| compound | system | theory | remark | quadrupole coupling C_Q of ⁷¹Ga [MHz] |
|---|---|---|---|---|
| amorphous InGaZnO4 of low density (5.24 g/cm³) | Ga atom (bonded to 4 O at 1.82 to 1.89 Å) (the lower in coupling of 2 such), defect-free, quenched sample 4 | LAK on r2SCAN geometries | such values missed their lab check; a learned potential made the glass | 12.5 |